First-principles data

threefold-coordinated oxygen vacancy in HfO2 at Δμ(O) = −3.9 eV
functional: VASP (PBEsol, Makov-Payne)
relaxation energy E_rel of the first electron: 1.08 eV
defect correlation energy U: 0.479 eV
binding energy: 0.000 eV

fourfold vacancy beside Al in ZrO2 at Δμ(O) = −1 eV
functional: VASP (PBEsol, Makov-Payne)
relaxation energy E_rel of the first electron: 1.07 eV
defect correlation energy U: 0.0433 eV